Calculated properties

[r2SCAN meta-GGA] HfTi2N3 (P6_3/mmc), (10-11) facet: γ_surf = 2.05 J m⁻²
[r2SCAN meta-GGA] Zr2Ag2Al (P4/mbm), (301) surface: γ_surf = 1.47 J m⁻²
[r2SCAN meta-GGA] Li2HfN2 (P-3m1), (0001) surface: γ_surf = 0.52 J m⁻²
[r2SCAN meta-GGA] Hf3Ge (P4_2/n), (111) facet: γ_surf = 2.02 J m⁻²
[r2SCAN meta-GGA] Hf2W3Al (P6_3/mmc), (0001) facet: γ_surf = 2.62 J m⁻²
[r2SCAN meta-GGA] Sc5Pd4Pt5ZnSn4 (I-4), (312) surface: γ_surf = 1.24 J m⁻²
[r²SCAN+rVV10] MnSn3O8 (Pmmm), (110) facet: γ_surf = 1.81 J m⁻²
[DFT (PBEsol)] KMo4O6 (P4/mbm), (110) facet: γ_surf = 0.65 J m⁻²
[r2SCAN meta-GGA] NbVN3 (Cmcm), (001) surface: γ_surf = 1.49 J m⁻²
[r2SCAN meta-GGA] TaNi6Te2 (Cmmm), (010) facet, NSP calculation: γ_surf = 0.36 J m⁻²
[DFT (PBEsol)] BiCu2O4 (I41/a), (211) surface: γ_surf = 0.78 J m⁻²
[r2SCAN meta-GGA] TiGe2 (Cmcm), (010) surface: γ_surf = 1.32 J m⁻²